DFT results

MACE-MPA-0 (machine-learned potential) gives AuCuSn2 (P-6m2) a shear modulus (VRH average) of 18.92 GPa, an E_Hill of 52.10 GPa, an elastic stiffness coefficient c11 of 90.19 GPa, an elastic stiffness coefficient c12 of 66.87 GPa, an elastic stiffness coefficient c13 of 50.58 GPa and an elastic stiffness coefficient c33 of 118.4 GPa. r2SCAN meta-GGA predicts that the (001) surface of monoclinic ZrO2 (P21/c) (10.6 Å film) (remark: doubtful: it includes the strain energy of another functional's geometry) has an E_surf of 1.58 J m-2. Measurements on ZrO2 (monoclinic, P21/c) find a mean surface energy of 1.9 J/m² (surface enthalpy, derived from calorimetric data). DFT (PBE) predicts that ordered Ga0.6Al0.4P0.8As0.2 (R3m) has an elastic stiffness coefficient c13 of 35.49 GPa, an elastic stiffness coefficient c33 of 156.4 GPa and an elastic stiffness coefficient c44 of 41.75 GPa. PET-OMat-S (machine-learned potential) gives the (001) surface of tetragonal scheelite BiVO4 (I41/a) (11.6 Å film) an E_surf of 0.32 J m-2. r2SCAN+D3(BJ) gives a neutral Se vacancy (site 4 of 5) in Hf3SSe5 (P3m1) (36-atom cell, from the pure elements) a formation enthalpy of 4.18 eV. PBE+D3(BJ) gives Te on the Br site in bismuth(III) bromide (BiBr3) (P-31m) (dopant: Te, 5.56%) an a of 7.173 Å, a c of 6.335 Å, a doped-site bond distance d_avg, averaged over the 2 nearest neighbours of 3.035 Å and a relative change in volume per atom of -0.162 %. PET-OMat-S (machine-learned potential) predicts that Pd3PtSi3Ge (Cc) has a shear modulus (VRH average) of 55.77 GPa, an E_Hill of 148.1 GPa, a highest zone-center phonon frequency of the computed cell of 359.3 cm-1, an alloy formation enthalpy from the Cmc21 parent compounds PtPd3Si4 and PtPd3Ge4 of 15.20 meV per atom, an isotropic Poisson ratio (VRH) of 0.328 and a vL (polycrystal) of 4.932 km s⁻¹. PBE+D3(BJ) gives a sheet of rhombohedral Sb2Se3 (R-3m) (2 layers) a cleaving energy of 0.42 J m-2.